DFT results

| crystal | system | theory | remark | result |
|---|---|---|---|---|
| amorphous multicomponent oxide with In, Ga and Zn cations in a mole ratio of 1:1:2 | O atom (bonded to 1 In and 3 Zn at 1.94 to 2.06 Å), defect-free, quenched sample 3 | r2SCAN meta-GGA | such values missed their lab check; a learned potential made the glass; the sign means little, as η is near 1 | ¹⁷O quadrupolar coupling constant C_Q 2.54 MHz; quadrupolar asymmetry parameter ηQ 0.90 |
| amorphous multicomponent oxide with In, Ga and Zn cations in a mole ratio of 2:1:1 | O atom (bonded to 2 In, 1 Ga and 1 Zn at 1.87 to 2.59 Å), defect-free, quenched sample 7 | r2SCAN meta-GGA | such values missed their lab check; a learned potential made the glass | ¹⁷O quadrupolar coupling constant C_Q -2.84 MHz; quadrupolar asymmetry parameter ηQ 0.11 |
| InGaZnO₄ (amorphous, low density, 4.75 g/cm³) | O atom (bonded to 1 In, 1 Ga and 1 Zn; 2.79 Å from the defect) at an O vacancy (charge +2; the missing O was bonded to 1 In, 1 Ga and 1 Zn; nearest metals In at 2.3 Å, Zn at 2.4 Å, Ga at 2.7 Å, Zn at 2.9 Å and Zn at 3.5 Å) | HSE06 on r2SCAN geometries | such values missed their lab check; a learned potential made the glass; includes a lasting rearrangement of the glass | ¹⁷O quadrupolar coupling constant C_Q 4.75 MHz |
| amorphous multicomponent oxide with In, Ga and Zn cations in a mole ratio of 1:3:6 | O atom (bonded to 2 Ga and 2 Zn at 1.85 to 2.13 Å), defect-free, quenched sample 1 | r2SCAN meta-GGA | such values missed their lab check; a learned potential made the glass | ¹⁷O quadrupolar coupling constant C_Q -3.62 MHz; quadrupolar asymmetry parameter ηQ 0.24 |
| amorphous multicomponent oxide with In, Ga and Zn cations in a mole ratio of 2:2:1 | O atom (bonded to 2 In and 1 Ga; 2.74 Å from the defect) at interstitial H (charge +1; as a hydroxyl; nearest metals Ga at 2.3 Å, Ga at 2.3 Å, Zn at 2.4 Å, Zn at 2.5 Å and In at 2.6 Å) | LAK on r2SCAN geometries | such values missed their lab check; a learned potential made the glass; includes a lasting rearrangement of the glass | ¹⁷O quadrupolar coupling constant C_Q 4.27 MHz |
| amorphous multicomponent oxide with In, Ga and Zn cations in a mole ratio of 4:2:3 | O atom (bonded to 2 In and 2 Zn; 2.40 Å from the defect) at an O vacancy (charge +2; the missing O was bonded to 2 In, 1 Ga and 1 Zn; nearest metals Ga at 2.1 Å, In at 2.4 Å, In at 2.5 Å, Zn at 2.7 Å and In at 3.0 Å) | r2SCAN meta-GGA | such values missed their lab check; a learned potential made the glass | ¹⁷O quadrupolar coupling constant C_Q -1.94 MHz; quadrupolar asymmetry parameter ηQ 0.37 |
| amorphous multicomponent oxide with In, Ga and Zn cations in a mole ratio of 2:3:1 | O atom (of a hydroxyl; neighbours Ga at 2.01 Å (which has 5 O), Zn at 2.05 Å (5 O), Ga at 2.14 Å (5 O); H at 1.000 Å; 1.0 Å from the defect) at interstitial H (charge -1; as a hydroxyl; nearest metals Zn at 2.5 Å, Ga at 2.5 Å, Ga at 2.6 Å, Ga at 2.8 Å and Ga at 3.2 Å) | r2SCAN meta-GGA | such values missed their lab check; a learned potential made the glass; metals trap two of the electrons, and in HSE06 such forms are almost never as stable as charge +1 | ¹⁷O quadrupolar coupling constant C_Q -4.79 MHz; quadrupolar asymmetry parameter ηQ 0.65 |
| amorphous multicomponent oxide with In, Ga and Zn cations in a mole ratio of 10:1:1 | O atom (bonded to 3 In and 1 Zn; 2.55 Å from the defect) at interstitial H (charge -1; as H on metal; nearest metals In at 1.9 Å, In at 1.9 Å, In at 2.4 Å, Zn at 2.7 Å and In at 3.0 Å) | HSE06 on r2SCAN geometries | such values missed their lab check; a learned potential made the glass; usually not the lowest form at this charge | ¹⁷O quadrupolar coupling constant C_Q 2.22 MHz |
| amorphous oxide of Ga and Zn in the atomic ratio 1:5 | O atom (bonded to 4 Zn; 3.09 Å from the defect) at interstitial H (charge -1; as H on metal; nearest metals Zn at 1.6 Å, Zn at 1.7 Å, Zn at 2.2 Å, Zn at 2.8 Å and Zn at 3.2 Å) | HSE06 on r2SCAN geometries | such values missed their lab check; a learned potential made the glass; usually not the lowest form at this charge; includes a lasting rearrangement of the glass; the sign means little, as η is near 1 | ¹⁷O quadrupolar coupling constant C_Q 2.63 MHz |
| amorphous multicomponent oxide with In, Ga and Zn cations in a mole ratio of 4:1:1 | O atom (bonded to 2 In and 1 Ga; 2.63 Å from the defect) at an O vacancy holding one H (charge +1; as H on metal; the missing O was bonded to 4 In; nearest metals In at 2.0 Å, In at 2.3 Å, In at 2.6 Å, In at 2.6 Å and In at 3.5 Å) | r2SCAN meta-GGA | such values missed their lab check; a learned potential made the glass | ¹⁷O quadrupolar coupling constant C_Q 3.81 MHz; quadrupolar asymmetry parameter ηQ 0.08 |
| amorphous Ga-Zn oxide (Ga:Zn = 1:2) | O atom (bonded to 2 Ga and 1 Zn at 1.81 to 2.05 Å), defect-free, quenched sample 1 | r2SCAN with semicore states | such values missed their lab check; a learned potential made the glass | ¹⁷O quadrupolar coupling constant C_Q 3.72 MHz |
| amorphous oxide of In and Ga in the atomic ratio 1:2 | O atom (bonded to 3 Ga at 1.85 to 1.96 Å), defect-free, quenched sample 1 | LAK on r2SCAN geometries | such values missed their lab check; a learned potential made the glass | ¹⁷O quadrupolar coupling constant C_Q 3.77 MHz |
| amorphous oxide of In and Zn in the atomic ratio 1:3 | O atom (bonded to 2 In and 2 Zn; 3.52 Å from the defect) at interstitial H (charge +1; as a hydroxyl; nearest metals Zn at 2.4 Å, Zn at 2.5 Å, Zn at 2.6 Å, In at 2.7 Å and Zn at 2.8 Å) | LAK on r2SCAN geometries | such values missed their lab check; a learned potential made the glass; includes a lasting rearrangement of the glass | ¹⁷O quadrupolar coupling constant C_Q 1.86 MHz |
| amorphous oxide of In and Zn in the atomic ratio 1:2 | O atom (bonded to 1 In and 2 Zn; 3.82 Å from the defect) at interstitial H (charge +1; as a hydroxyl; nearest metals Zn at 2.4 Å, Zn at 2.6 Å, Zn at 2.6 Å, Zn at 2.6 Å and Zn at 2.7 Å) | HSE06 on r2SCAN geometries | such values missed their lab check; a learned potential made the glass; the structure isn't a minimum in HSE06 | ¹⁷O quadrupolar coupling constant C_Q 3.15 MHz |
| amorphous multicomponent oxide with In, Ga and Zn cations in a mole ratio of 1:2:1 | O atom (bonded to 2 Ga and 1 Zn; 3.71 Å from the defect) at interstitial H (charge +1; as a hydroxyl; nearest metals Ga at 2.3 Å, Zn at 2.4 Å, Ga at 2.5 Å, Zn at 2.7 Å and Ga at 2.9 Å) | HSE06 on r2SCAN geometries | such values missed their lab check; a learned potential made the glass | ¹⁷O quadrupolar coupling constant C_Q 5.46 MHz |
| amorphous oxide of Ga and Zn in the atomic ratio 1:1 | O atom (bonded to 1 Ga and 3 Zn at 1.94 to 2.05 Å), defect-free, quenched sample 1 | r2SCAN meta-GGA | such values missed their lab check; a learned potential made the glass; the sign means little, as η is near 1 | ¹⁷O quadrupolar coupling constant C_Q -1.87 MHz; quadrupolar asymmetry parameter ηQ 0.94 |